Simulation summary

* H interstitial in amorphous In-Ga-Zn-O (In:Ga:Zn = 1:1:2), 162-atom sample no. 8: HSE06 + transition-state theory with r2SCAN prefactors (remark: a learned potential made the glass; the activation energy is too high, to judge by measurements) log₁₀(D / cm² s⁻¹) at 100 °C for EF = E_CBM, including trapping at q = -1 -15.5, log₁₀(D / cm² s⁻¹) at 200 °C for EF = E_CBM, including trapping at q = -1 -12.6, log₁₀(D / cm² s⁻¹) at 300 °C for EF = E_CBM, including trapping at q = -1 -10.8, log₁₀(D / cm² s⁻¹) at 400 °C for EF = E_CBM, including trapping at q = -1 -9.5
* interstitial O in amorphous InGaZnO4, at a site where it rests at charge 0 as a peroxide ion, with O bonded to Ga at 1.88 Å, Zn at 2.07 Å, and O bonded to Zn at 2.00 Å, Zn at 2.22 Å, Fermi level at the conduction band minimum, against ½O2: r2SCAN meta-GGA (remark: a learned potential made the glass; not checked against measurements, and a related check on crystals missed; one site in one model; includes a lasting rearrangement of the glass) formation energy at charge -2 -1.09 eV
* (101) surface of α-cristobalite SiO2 with 4.9 Q³ silanols/nm², band of the bend of OH bonded to Si (mixed with the Si-O stretch of OH bonded to Si; motion of the slab's own bonds; 4 modes per cell) at the reacting site before the step La-O-H* + HfCl4 → La-O-HfCl3* + HCl (earlier: LaCp3 binds at O-H and loses Cp as CpH, then H2O replaces the grafted group's Cp with OH, releasing CpH (twice)), 1.6 nm² cell: GGA-PBEsol (remark: such values missed their lab check in r2SCAN+rVV10; other bonds also changed, which the equation doesn't show) intensity-weighted mean harmonic frequency 944 cm-1
* Ru(0001) with 1 ML of H in fcc sites, Si atom (bonded to H and N, and to 3 Ru of the surface) of intact adsorbed SiH3(NMe2), coverage 0.99 per nm²: r2SCAN ΔSCF on r2SCAN+rVV10 geometries (remark: its lab check passed, but had no case like this) BE(Si 2p3/2) relative to the Fermi edge with single-line experimental calibration 100.47 eV
* Al3Sc in Pm-3m, No. 221, complex of an interstitial boron atom and a missing scandium atom: LAK + defect scattering theory (remark: not checked against measurements) residual resistivity per atomic percent in the dilute limit 21.5 μΩ cm per at.%
* uncovered β-Ga2O3 (010) surface, ordered monolayer of the thiol C12H26S (R-SH → RS* + H*, R = dodecyl, H* on a surface anion): r2SCAN+rVV10 on rev-vdW-DF2 geometries (remark: this kind of calculation missed its lab check; at one density or more, includes a rearrangement of the surface) grafting density giving the lowest per-molecule energy (of 1.46, 2.91 and 4.37) 1.46 molecules/nm²
* NbN in P-6m2, No. 187, vacancy-assisted beryllium migration, on N's site, paired with a vacancy of N: r2SCAN meta-GGA m_Be, lowest-energy state 0 Bohr magnetons, relaxation volume Ω_rel of the lowest-energy state 4.7 Å3, nearest beryllium-niobium separation in the lowest-energy state 2.25 Å, nearest beryllium-nitrogen separation in the lowest-energy state 2.90 Å
* reaction SiH3CH3* → SiH2CH3* + H* on Si-terminated MnP-type RhSi(011) (axes b < a < c) precovered with 8.8 CH3 per nm², 1.58 nm² cell: harmonic transition-state theory on RPBE//rev-vdW-DF2 (remark: the layer has a lower arrangement that the search missed; the barrier may be too high, as the path starts above the reactants' lowest state; counts from the reactant's rearranged layer; the top may be too high, as its layer is in a higher form than the reactant's; the search may have missed a lower arrangement of the layer) log₁₀ of the reaction probability per gas-surface collision at 300 °C, without blocking by the layer -25.6
* the product complex of the gas-phase ligand exchange IrF6 + In(CH3)3 → Ir(CH3)F5 + In(CH3)2F, quartet: ωB97M-V//ωB97X-D3(BJ) (remark: not checked against measurements; strong spin-orbit coupling is left out) H − H(separated reactants) at 298 K -349.9 kJ mol⁻¹
* GaN in the NaCl (B1) structure containing 4.17% zinc and 4.17% germanium on the metal sites, stress-free, one quasi-random Ga44Zn2Ge2N48 cell: r2SCAN+rVV10 cell volume divided by the number of cation sites 18.69 Å3
* isolated Ir adatom on monolayer MoS2 under 1.5% biaxial tensile strain: transition-state theory on PBEsol with r2SCAN+rVV10's prefactor (remark: the same calculation in r2SCAN+rVV10 missed its lab check on barriers) hopping rate per path in the easiest direction at 25 °C 5.8e-05 s⁻¹, hopping rate per path in the easiest direction at 100 °C 0.14 s⁻¹, hopping rate per path in the easiest direction at 250 °C 950 s⁻¹, hopping rate per path in the easiest direction at 400 °C 130000 s⁻¹
* otherwise hydrogen-covered 4H-SiC(000-1), reaction Al(CH3)3(g) → Al(CH3)2* + CH3* (dissociative adsorption) at two neighbouring top atoms (bare C and bare C), 0.98 nm² cell: RPBE//r2SCAN+rVV10 (remark: not checked against measurements; its electronic state is in doubt) adsorption energy before reaction (negative if bound) -0.03 eV